Calculated properties

formula	space group	functional	D_calc [g/cc]	mean distance to the closest neighbouring atom [Å]	lattice parameter a [Å]	unit cell dimension b [Å]	cell parameter along the c axis [Å]	mean bond length between the Al site and its 6 nearest neighbours [Å]
orthorhombic scandium aluminum nitride Sc₂AlN₃	Immm	PBE	4.147	2.141	3.085	4.466	9.237	2.149